First-principles data

DD-PBE0 on HSE06 geometries run on beta-gallium(III) oxide, oxygen interstitial neighboring an oxygen interstitial, charge -1, spin 1/2, about Ci symmetry, nucleus: O with 3 Ga at 1.84 to 1.96 Å, 2.52 Å from the atom with the most spin, mean of 2 alike (remark: this charge is never the stable one) finished: isotropic hyperfine parameter a for ¹⁷O = -7.83 MHz, uniaxial hyperfine constant b of the oxygen-17 nucleus (A∥ = a + 2b) = -2.97 MHz, ¹⁷O nuclear quadrupole coupling e²Qq/h = 5.54 MHz, site spin magnetisation (Voronoi-cell integration) = 0.014 electrons
HISS run on substitutional nitrogen impurity (N_O) in an amorphous oxide of In and Ga in the atomic ratio 1:5, O site, pre-defect bonds 1.82/1.85 Å to Ga and 2.13 Å to In, EF = EC, vs. ½N2 and ½O2 (remark: a learned potential made the glass; not checked against measurements, and a related check on crystals missed; one site in one model) finished: ΔEf (charge +1) = 6.96 eV, ΔEf (charge -1) = 3.33 eV
PBEsol ΔSCF on r2SCAN geometries run on β-silicon nitride, carbon substitutional on silicon neighboring a magnesium substitutional on silicon, charge 0, atom: C with 3 N at 1.32 to 1.42 Å, part of the defect (remark: such values missed their lab check) finished: C 1s core-level binding energy shift relative to substitutional C on the Si site in charge state 0 = -1.13 eV
binary-encounter-Bethe (BEB) theory on Hartree-Fock orbitals with an ωB97M-V threshold run on gaseous Hf(MeCp)(NMe2)2, name: bis(dimethylamido)(methylcyclopentadienyl)hafnium (remark: not checked against measurements; Hartree-Fock's electronic state may differ from DFT's) finished: peak electron-impact total ionization cross section (TICS) = 33.9 Å², electron energy at the peak of the ionisation cross section = 72 eV